First-principles data

Calculations on the first transition state in the aqueous cleavage of the Ti-N bond of Ti(OH)3-NHTi(OH)3 (a cluster model of the oxidised surface of a nitride of Ti) by HBr (3 further explicit waters, etchant at 1 mol/L, its parts already together, a path on which the metal first binds the new group; at this point: Ti-Br forms) with ωB97M-V/SMD//B3LYP-D4 (remark: the vibrations don't confirm a saddle) yield a Ti-N Wiberg bond order (bond to the leaving group) of 0.63, an intrinsic atomic orbital charge on the central Ti of 1.53 e, an intrinsic atomic orbital charge on the leaving N of -0.92 e and a Ti-Br Wiberg bond order (forming bond) of 0.05.

With PBE0-D3(BJ)/SMD//B3LYP-D4 with 12 explicit outer waters, we obtain for Ge(OH)₄ + C₂H₄O₂ = Ge(C₂H₃O₂)(OH)₃(H₂O) (aqueous) (ligand, in any protonation state: acetate) (remark: not checked against measurements, and ωB97M-V/SMD's mean absolute error on binding constants is 1.8 log units) a log10 of the equilibrium constant at 25 °C of -2.4.

Calculations on the gas-phase dissociative ionization e⁻ + Ag(CNMe) → Ag + CNMe⁺ + 2 e⁻ (CNMe: methyl isocyanide) with B2GP-PLYP-D3(BJ)//ωB97X-D3(BJ) (remark: not checked against measurements) yield a thermochemical threshold energy at 0 K of 11.56 eV.

Calculations on solid Sb2Cl10 (SMILES [Cl][Sb-]1([Cl])([Cl])([Cl])[Cl+][Sb-]([Cl])([Cl])([Cl])([Cl])[Cl+]1) (molecular solid, P21/c, 4 f.u. per primitive cell) with rev-vdW-DF2 yield a mean Sb-Cl bond length of 2.443 Å, a shortest intermolecular Cl-Cl contact of 3.44 Å and a shortest intermolecular Sb-Cl contact of 4.31 Å.

With PBE0-D3(BJ)//ωB97X-D3(BJ), we obtain for dissociative electron attachment to gas-phase YH₂(NH₂) producing YH₂⁻ and NH₂ (remark: not checked against measurements) a thermochemical threshold energy at 0 K of 3.47 eV.

Calculations on the 42° (5 1̄ 2)/(2 1̄ 1̄) asymmetric grain boundary in MnP-type RhSi with PBEsol + Landauer transport (remark: the same calculation in r2SCAN missed its lab check on pure metals' clean boundaries; a lower structure may exist; may not be converged; sensitive to the cell, as the crystal has few channels) yield a specific resistance of 7.57 fΩ m², a mean electron reflection probability (incident from the (5 -1 2) grain) of 58.1 %, a mean electron reflection probability (incident from the (2 -1 -1) grain) of 67.7 % and a Landauer conductance per area of 0.08316 ×10¹⁵ S/m².

Calculations on an isolated pair of neutral Mg and Nb atoms (lowest electronic state found, head-on collision, by centre-of-mass energy) with scalar-relativistic MP2 (remark: not checked against measurements) yield a distance of closest approach (at 1 eV) of 2.151 Å, a distance of closest approach (at 3 eV) of 1.917 Å, a distance of closest approach (at 10 eV) of 1.598 Å, a distance of closest approach (at 30 eV) of 1.299 Å, a distance of closest approach (at 100 eV) of 0.993 Å and a distance of closest approach (at 1000 eV) of 0.4995 Å.

With r²SCAN+rVV10//PBE0-D3(BJ), we obtain for the gas-phase reaction Co(acac)2 → Co(acac)(CH3) + CH3C(O)CHCO (acac: acetylacetonate) (remark: the same calculation in ωB97M-V missed its lab check on main-group barriers; the saddle lies below the separated products; a bond opens before this saddle, over an unknown barrier) an activation enthalpy at 298 K (one step) of 227.3 kJ/mol.

With r²SCAN on r²SCAN+rVV10 geometries, we obtain for a surface Al atom (bonded to 3 O, and to Cl of the adsorbate; 0.4 Å above the adsorbate-free surface's top heavy atom) beside reacted Si2Cl6 (split into Cl5Si2 (on Al and O) and Cl (on Al)) on clean α-Al₂O₃(0001) surface (adsorbed at an areal density of 0.73/nm²) (remark: other products may be lower) a Bader charge of Al (ground state) of 2.46 e and a Bader charge of Al (with the core hole, counting its charge) of 2.86 e.

With HSE06 on r²SCAN+rVV10 geometries, we obtain for an unsupported 2-cation-layer (001) slab cleaved from ferroelectric o-Hf₀.₅Zr₀.₅O₂ (Pca21) (2 H₂O adsorbed per side and 1 H⁺ moved to the negative side from the positive side for every 26 Å², alternately stacked Hf and Zr planes, polar direction parallel to c) (remark: not checked against measurements; rough, as the bare film leaves this phase) an energy change from the bare film (per cell, taking up H2O, negative if favorable) of -4.313 eV.

With r2SCAN, we obtain for an ordered substitutional alloy with C occupying 1/8 of the Al sites in aluminum nitride (AlN) (space group P6₃mc) (B4 parent lattice, cell formula Al₇CN₈, cell symmetry P3m1, total charge 0, tensile axis [0001], uniaxial stress conditions) (remark: run without spin, though a magnetic state lies lower at the highest stress) a shortest C-N distance (among the unstrained crystal's neighbours, at the highest stress) of 1.52 Å, a longest C-N distance (among the unstrained crystal's neighbours, at the highest stress) of 1.77 Å, a shortest Al-N distance (among the unstrained crystal's neighbours, at the highest stress) of 1.86 Å and a longest Al-N distance (among the unstrained crystal's neighbours, at the highest stress) of 2.05 Å.

With HSE06 on r²SCAN geometries, we obtain for an extra Cu atom in borosilicate glass with four B to 15 Si (charge +1, Fermi level at mid-gap, mean over cells' lowest sites) (remark: not checked against measurements; the glass is a bond-switching model) a solution energy (against a free Cu atom) of -1.69 eV.

With ωB97M(2)//PBE0-D3(BJ), we obtain for the gas-phase reaction GeH3(NEt2) → GeH3(NHEt) + C2H4 (remark: not checked against measurements) an activation enthalpy at 298 K (one step) of 267.9 kJ/mol.

Calculations on silicon at the Σ13 (314̄0)[0001] symmetric tilt boundary of hexagonal close-packed Ru (solute on the Ru site 0.9 Å away from the interface plane, boundary area of 0.83 nm² per solute atom) with r2SCAN (remark: this method missed its lab check) yield a segregation energy from a substitutional site in bulk Ru (negative if bound) of -0.42 eV.

Calculations on the reaction HfCp(NMe2)3 → Hf(C5H5)(NMe2)2* + NMe2* (HfCp(NMe2)3 = (cyclopentadienyl)tris(dimethylamido)hafnium) at a full inhibitor layer of benzotriazole (bound by benzotriazole → C6H4N3* + ½ H2; 4.7 per nm²), less one molecule per cell, on bare copper(111) (cell footprint 1.48 nm², gas pressure set to 10 Pa) with transition-state theory on r²SCAN+rVV10 (remark: not checked against measurements; a surface atom is drawn up, over an unknown barrier; from a constrained structure, not a true saddle; the inhibitors move aside, over an unknown barrier; with estimated vibrations) yield a log10 of the prefactor of the reaction from the adsorbed state in s⁻¹ (250 °C) of 9.8 and a log10 of the rate constant of the reaction from the adsorbed state in s⁻¹ (250 °C) of -21.0.

With ωB97M-V//ωB97X-D3(BJ), we obtain for the gas-phase ion-pair formation e⁻ + Se(NEtMe)(OH) → Se(OH)⁻ + NEtMe⁺ (rearranged) + e⁻ (remark: not checked against measurements) a thermochemical threshold energy at 0 K of 5.67 eV.